First-principles data

Si, pair made of a substitutional nitrogen atom and a substitutional gold atom (NSi–AuSi), charge +1, spin 1/2, about C1 symmetry, nucleus: Si with 4 Si at 2.35 to 2.36 Å, 7.84 Å from the atom with the most spin; DD-PBE0 on HSE06 geometries; net spin within the atom's Voronoi cell: 0.030 electrons
monoclinic HfO2 (P21/c), pair made of nitrogen in an interstitial position and fluorine at the oxygen position (N_i–F_O), charge +1, spin 1/2, on the O site with 3 Hf at a mean 2.08 Å, about C1 symmetry, nucleus: Hf with 6 O at 2.11 to 2.21 Å, 1 N at 2.20 Å and 1 F at 2.26 Å, 2.2 Å from the atom with the most spin; DD-PBE0 on HSE06 geometries (remark: this charge is never the stable one); net spin within the atom's Voronoi cell: -0.004 electrons
α-quartz SiO2 (P3221), pair made of nitrogen at the oxygen position and magnesium at the silicon position (NO–MgSi), charge +2, spin 1/2, about C1 symmetry, nucleus: Mg with 4 O at 1.82 to 2.14 Å, part of the defect, 2.88 Å from the atom with the most spin; DD-PBE0 on HSE06 geometries; net spin within the atom's Voronoi cell: 0.004 electrons
4H-SiC, chromium at the silicon position (CrSi), 4H polytype, charge 0, spin 1, on the quasi-cubic site of Si, about C3v symmetry, nucleus: C with 4 Si at 1.89 to 1.90 Å, 3.11 Å from the atom with the most spin; r²SCAN on HSE06 geometries; net spin within the atom's Voronoi cell: -0.006 electrons
ordered Hf0.5Zr0.5O2 (Pc), oxygen divacancy (VO–VO), polar orthorhombic phase, Hf and Zr in alternate (001) planes, charge -1, spin 1/2, on the O site with 2 Hf and 2 Zr at a mean 2.19 Å and the O site with 2 Hf and 2 Zr at a mean 2.19 Å, about C1 symmetry, nucleus: Hf with 7 O at 2.04 to 2.26 Å, 3.5 Å from the atom with the most spin; DD-PBE0 on HSE06 geometries (remark: this charge is never the stable one); net spin within the atom's Voronoi cell: 0.011 electrons
beta-Ga2O3, cobalt at the gallium position (CoGa), charge +1, spin 1/2, on the Ga site with 6 O at a mean 2.00 Å, about Cs symmetry, nucleus: Co with 6 O at 1.84 to 1.95 Å, part of the defect and with the most spin; PBEsol on HSE06 geometries; net spin within the atom's Voronoi cell: 0.689 electrons
baddeleyite (ZrO2), titanium at the zirconium position (TiZr), charge -2, spin 1, about C1 symmetry, nucleus: Ti with 7 O at 2.15 to 2.35 Å, part of the defect and with the most spin; PBEsol on HSE06 geometries; net spin within the atom's Voronoi cell: 1.301 electrons
HfSiO4 (I41/amd), interstitial H, charge 0, spin 1/2, about C2 symmetry, nucleus: Hf with 8 O at 2.11 to 2.29 Å, 2.87 Å from the atom with the most spin, mean of 2 alike; HSE06 (remark: this charge is never the stable one); net spin within the atom's Voronoi cell: -0.002 electrons; d contribution to the site's PAW-sphere spin magnetisation: -0.002 electrons